First-principles data

Formula; Symmetry; Case; Functional; Remark; γ_surf [J m⁻²]
Nb2VCrAs4 (niobium vanadium chromium arsenide); P2/m, No. 10; (11-2) surface plane; r²SCAN; -; 1.25
AgZnGaSe3 (silver zinc gallium selenide); Cm, No. 8; (010) surface plane; r²SCAN+rVV10; -; 0.43
CaReSiO5; C2/c; (11-2) surface; r²SCAN; -; 1.35
Li6SbN; Cmme, No. 67; (111) surface plane; r²SCAN+rVV10; -; 0.54
MgMo3Co4Ge4 (magnesium molybdenum cobalt germanide); I-42m, No. 121; (101) surface plane, no spin; r²SCAN+rVV10; -; 2.65
Ti7Mn8Sn5; P4/m; (001) surface; r²SCAN; -; 1.40
Nb3Mn3AlSi2; P-62m; (0001) surface; r²SCAN; -; 2.25
Li2NiMo3N6; P63/mcm; (0001) surface; r²SCAN; -; 1.71
Mn6Si2B; P-62m, No. 189; (10-10) surface plane; r²SCAN; -; 2.10
Be4Ga2Ge3SiN10; P2_1, No. 4; (10-2) surface plane; r²SCAN; may be polar; 2.07
intermetallic LiCoNi4Ga2; R-3m, No. 166; (01-18) surface plane; PBEsol; -; 1.67
CdFeO3 (cadmium iron oxide); Pnma, No. 62; (010) surface plane; r²SCAN; -; 1.07
intermetallic MnFe; Pmmn, No. 59; (012) surface plane; r²SCAN; -; 2.28
intermetallic HfZn3; Imma, No. 74; (101) surface plane; r²SCAN; -; 1.59
MnGa; Pmma; (011) surface; r²SCAN; -; 1.16
Zr6Nb3C2N7; R-3m, No. 166; (01-12) surface plane; r²SCAN; -; 2.08